Calculated properties

## Cu₂Ag₇ in P-1, (100)-oriented surface, 19.2 Å film
DFT (PBEsol) results
remark: doubtful: a label or description may not fit the structure that was computed
surface energy γ: 1.29 J/m2

## Cu2ZrF8 in I422, (101) surface, 14.1 Å film
HISS results
EA: 5.27 eV

## BiZnCu in F-43m, substitutional tellurium on the bismuth site (TeBi), 12.5% Te
r2SCAN meta-GGA results
lattice parameter a: 6.221 Å
avg. dopant–NN distance (4 neighbors): 2.639 Å
atomic volume change ΔΩ/Ω0: -0.202 %

## Au₁₄MnGe in Amm2, neutral gold monovacancy (VAu) (site 7 of 7), 32-atom cell, from the pure elements
HSE06 hybrid DFT results
remark: doubtful: it includes the strain energy of another functional's geometry
ΔEf: 0.50 eV

## SnInMg₂Ba₈ in I4/mmm
BLYP results
density of states within about 0.4 eV of the Fermi energy: 0.903 states/eV per atom

## Pd₂TeSeO₆ in Cm
rVV10 results
bulk modulus: 34 GPa

## CaMgAu4In2 in R-3m, (11-20) surface, 11.9 Å film
r2SCAN meta-GGA results
surface energy γ: 0.76 J/m2

## Zr₂HfCN₂ in I4/mmm
HSE06 hybrid DFT results
calculated Eg: 0.00 eV

## Sn₅Mo in I4/mcm, (100)-oriented surface, 10.7 Å film
r2SCAN meta-GGA results
density of states within about 0.2 eV of the Fermi energy: 0.525 states/eV per atom

## CuZrF6 in C2/m, (001) surface, 12.4 Å film
r2SCAN+D3(BJ)-ATM results
remark: doubtful: it includes the strain energy of another functional's geometry
surface energy γ: 0.27 J/m2

## ZrV3Mo2N6 in P3m1, neutral C interstitial, 48-atom cell
DFT (PBEsol) results
density of states within about 0.4 eV of the Fermi energy: 0.483 states/eV per atom

## TaNb2WC4 in R3m, (11-20) surface, 6.3 Å film
r2SCAN+SOC results
vacuum work function: 4.13 eV